Computed values

formula & case & measured & theory & formation energy [eV/atom] \\
\hline
B2 TlBr & - & formation enthalpy = -41.4 kcal/mol (single crystal, 298 K) & optB86b-vdW & -0.85 \\
hexagonal MgB$_2$ & structure from r2SCAN relaxation & formation enthalpy = -13.3 kcal/mol (298 K) & RPA & -0.18 \\